First-principles data

GaAlPN [Pmm2]
functional: LDA
remark: doubtful
N(E) within ~0.2 eV of EF: 0.043 states/eV per atom

In [Im-3m]
functional: PBEsol
N(E) within ~0.2 eV of EF: 0.448 states/eV per atom
average vF: 15.42 10⁵ m/s
elastic tensor component C11: 44.84 GPa
elastic tensor component C12: 47.14 GPa
elastic tensor component C44: 11.48 GPa

Pt5PdGe2Si [Amm2], +2.4% biaxial strain in the (001) plane
functional: rev-vdW-DF2
N(E) within ~0.2 eV of EF: 0.224 states/eV per atom
energy difference ΔE with respect to the unstrained lattice: 8.107 meV per atom
half-trace of the in-plane stress tensor (compression negative): 3.358 GPa

NbCu [P-6m2]
functional: PBEsol
N(E) within ~0.2 eV of EF: 0.799 states/eV per atom
average vF: 5.000 10⁵ m/s

Sc₃NbN₄ [Pm3̄m], with the lattice vectors of HfSc₃N₄
functional: PBEsol
N(E) within ~0.2 eV of EF: 0.211 states/eV per atom

Hf₄AlGeC₂ [P6̄m2]
functional: PBE
N(E) within ~0.2 eV of EF: 0.350 states/eV per atom

Mo₆IrAu [Pm3̄], under biaxial strain of +3% in the (110) plane, other dimensions fixed
functional: rev-vdW-DF2
N(E) within ~0.2 eV of EF: 1.135 states/eV per atom

Ti₂HfCN₂ [P3m1]
functional: PBE
N(E) within ~0.2 eV of EF: 0.354 states/eV per atom